Relaxed structures from a DFT study of these cases:
- bis(ethylcyclopentadienyl)manganese adsorbed on a full inhibitor layer of (dimethylamino)trimethylsilane (bound by SiMe3(NMe2) + H* → SiC3H9* + C2H7N; 0.7 per nm²) on methylated amorphous SiO2 (a model of SiOCH), with 2.8 Si-CH3 and 1.4 OH per nm²
- the reaction O-H* + Mn(EtCp)2 → O-Mn(EtCp)* + EtCpH (Mn(EtCp)2 = bis(ethylcyclopentadienyl)manganese) at a full inhibitor layer of (dimethylamino)trimethylsilane (bound by SiMe3(NMe2) + H* → SiC3H9* + C2H7N; 0.7 per nm²) on methylated amorphous SiO2 (a model of SiOCH), with 2.8 Si-CH3 and 1.4 OH per nm²
- the reaction O-[C3H9Si]* + Mn(EtCp)2 → O-Mn(EtCp)* + [C3H9Si]EtCp (Mn(EtCp)2 = bis(ethylcyclopentadienyl)manganese) at a full inhibitor layer of (dimethylamino)trimethylsilane (bound by SiMe3(NMe2) + H* → SiC3H9* + C2H7N; 0.7 per nm²) on methylated amorphous SiO2 (a model of SiOCH), with 2.8 Si-CH3 and 1.4 OH per nm²

They can include metastable forms and reference structures, such as a clean host or a free molecule. Learned potentials proposed many of the starting structures, and made any amorphous part.

A slab (C11H28MnO56Si29, net moment 5 μB), relaxed in r2SCAN+rVV10 with the first 34 atoms held:
125
Lattice="12.0481 0 0 -0.1842 12.0409 0 0 0 30" pbc="T T F"
H 6.495 8.504 6
H 1.397 2.37 6.221
H 5.891 4.253 6.189
H 11.44 11.547 6.235
O 0.269 11.591 6.618
O 0.771 2.226 6.933
O 8.161 3.645 7.092
H 10.633 4.226 7.212
Si 6.606 3.958 7.436
Si 6.571 8.685 7.449
Si 0.771 0.764 7.654
O 7.192 10.182 7.744
H 2.94 4.14 7.884
Si 9.444 3.98 8.027
O 5.941 2.668 8.148
O 7.549 7.546 8.092
O 5.076 8.57 8.086
O 2.237 0.405 8.21
O 6.488 5.182 8.481
O 9.145 0.083 8.704
O 11.695 0.874 8.784
O 9.067 5.368 8.81
O 3.884 10.753 8.875
O 9.703 2.679 8.951
Si 7.654 6.183 8.968
Si 7.948 10.878 9.001
Si 3.326 0.06 9.346
Si 10.2 1.178 9.301
Si 4.285 9.267 9.312
O 8.806 9.659 9.647
O 2.968 8.441 9.835
O 6.863 11.426 10.101
O 5.329 9.28 10.562
O 2.308 11.819 10.685
Si 3.016 4.296 9.33
O 3.005 5.89 9.473
O 4.471 1.165 9.662
Si 5.368 2.514 9.671
O 4.385 3.746 9.989
O 1.803 3.588 10.144
O 7.302 6.464 10.516
Si 2.845 7.025 10.58
O 6.53 2.623 10.818
O 10.319 1.082 10.902
Si 9.204 9.479 11.212
O 1.4 6.804 11.286
O 11.718 3.256 11.522
O 10.681 10.025 11.481
O 4.13 7.032 11.585
Si 1.286 3.314 11.656
O 9.017 7.965 11.718
Si 7.094 11.463 11.714
Si 10.46 2.328 11.927
O 9.034 3.154 11.865
Si 4.966 8.4 11.916
Si 7.576 2.408 12.043
Si 7.672 7.091 11.951
Si 2.001 0.296 12.13
O 7.93 0.842 12.068
O 8.174 10.345 12.095
O 1.959 1.932 12.221
O 0.314 11.832 12.334
O 6.404 7.963 12.518
O 1.665 4.58 12.629
Si 1.143 6.129 12.745
O 5.863 11.256 12.741
Si 11.421 10.614 12.791
O 3.967 9.25 12.86
O 7.997 5.962 13.035
O 11.682 6.14 13.347
O 0.269 9.364 13.296
O 2.732 11.626 13.27
O 10.76 1.828 13.413
O 7.079 2.749 13.55
O 1.921 7.171 13.741
H 9.214 3.877 13.76
O 10.392 11.252 13.876
Si 3.353 10.279 13.952
Si 1.126 8.481 14.348
Si 5.977 11.233 14.405
Si 10.367 0.716 14.539
O 9.16 4.278 14.637
Si 8.49 5.769 14.577
H 7.088 9.104 14.687
H 8.287 10.392 14.731
O 6.24 0.714 14.928
O 8.801 1.013 14.855
Si 7.403 1.851 14.918
H 2.48 3.494 14.886
Si 11.288 6.484 14.929
O 2.262 9.5 14.883
O 4.535 10.708 14.943
H 4.172 3.035 15.026
O 9.698 6.807 14.961
C 7.283 10.116 15.044
H 3.704 4.734 15.149
C 3.411 3.716 15.415
H 6.221 5.445 15.425
O 0.056 7.85 15.385
H 11.414 4.159 15.722
C 7.082 6.046 15.723
H 6.788 7.097 15.688
O 11.282 0.881 15.818
H 3.927 0.838 15.985
H 0.879 5.053 15.998
C 11.836 5.115 16.031
H 7.242 10.112 16.136
Mn 0.986 1.029 16.427
C 7.226 2.763 16.5
H 6.332 3.387 16.503
H 8.091 3.378 16.73
C 3.222 0.957 16.794
H 7.335 5.806 16.756
C 3.235 3.561 16.922
H 11.548 5.306 17.067
H 7.107 2.013 17.286
C 2.779 2.197 17.343
H 2.529 4.305 17.301
H 4.187 3.779 17.422
H 2.616 10.886 17.378
C 2.459 11.94 17.553
C 1.909 1.89 18.424
C 1.832 0.479 18.558
H 1.402 2.618 19.043
H 1.053 11.983 19.283
